DFT results

Task: estimate the RPBE result for the Σ29 (423)[11-2] symmetric tilt grain boundary in fcc Ir (remark: the same calculation in r2SCAN missed its lab check).
Answer: σ_GB (grain boundary energy) 1.445 J m⁻²

Q: What does r2SCAN give for the Σ77 (8-23)[11-2] symmetric tilt grain boundary in fcc Cu (remark: this method missed its lab check)?
A: The grain boundary formation energy is 0.806 J m⁻² and the area-normalised excess volume is 0.17 Å.